Calculated properties

1. In2AlN3 in P-3m1, (11-20) surface, 9.4 Å film: HSE06 theoretical band gap 0.22 eV
2. MgPdSi2Sr in I-4m2: r2SCAN+rVV10 theoretical band gap 0.00 eV
3. ScNi4As2 in P42/mnm, (001) surface, 3.7 Å film: HSE06 theoretical band gap 0.00 eV
4. B2CNi2Tb in I4/mmm, (100) face, film thickness 5.2 Å: HSE06 theoretical band gap 0.00 eV
5. CdMg5S6 in C2/m, (010) face, film thickness 16.6 Å: HSE12 theoretical band gap 2.70 eV
6. Bi2NiO6 in P42/mnm, (001) face, film thickness 14.7 Å: SOGGA theoretical band gap 0.00 eV
7. ordered Ga0.5Al0.5P0.5As0.5 in P3m1, (11-20) face, film thickness 3.9 Å: GW (G₀W₀@r2SCAN) theoretical band gap 3.65 eV
8. ullmannite-type BiIrTe: HSE06 theoretical band gap 0.98 eV
9. MgIn2As2 in P63/mmc, (0001) surface, 8.6 Å film: r²SCAN theoretical band gap 0.00 eV
10. SrNbO3 in R-3c, (11-20) surface, 11.4 Å film: LDA theoretical band gap 0.00 eV
11. Pt8In in I4/mmm, (100) surface, 16.8 Å film: r²SCAN theoretical band gap 0.00 eV
12. Al3As3BN in P1: r²SCAN theoretical band gap 0.00 eV
13. Au6Co2Ga6Ni in R3: HSE06 theoretical band gap 0.00 eV
14. AgGaSe3Zn in Cm, (010) face, film thickness 8.0 Å: HSE06 theoretical band gap 2.49 eV
15. Ag5Ba6Pd in Cmmm: HISS theoretical band gap 0.00 eV
16. VNi7 in Amm2: WC theoretical band gap 0.00 eV
17. ordered Hf0.2Zr0.8C in I4/mmm, (110) face, film thickness 9.3 Å: HSE06 theoretical band gap 0.00 eV
18. Cu2YZn in Pnma, (100) face, film thickness 10.2 Å: LDA theoretical band gap 0.00 eV
19. Sb2Zn in P21/c, (100) face, film thickness 9.8 Å: rev-vdW-DF2 theoretical band gap 0.59 eV
20. CoHfRuSc in P4mm, (110) face, film thickness 6.7 Å: HSE06 theoretical band gap 0.00 eV
21. PbTe3 in P4/nmm, (100) face, film thickness 13.4 Å: HSE06 theoretical band gap 0.00 eV
22. Ni5Pt in P4/mmm, (110) face, film thickness 7.3 Å: HSE06 theoretical band gap 0.00 eV
23. IrLa3 in Pnma, (100) face, film thickness 7.3 Å: HSEsol+SOC theoretical band gap 0.00 eV
24. MoPdTi2 in Fm-3m, (110) face, film thickness 6.6 Å: GGA-PBEsol theoretical band gap 0.00 eV